First-principles data

compound, symmetry, system, theory, result
GeS, -, "ultrathin sheet, in the GeSe lattice", PBE0@PBE, calculated smallest direct gap 3.198 eV
AgCl₆Li₅, #164, "-4.5% [11̄00] uniaxial strain, lateral dimensions fixed", WC, calculated band gap 3.3 eV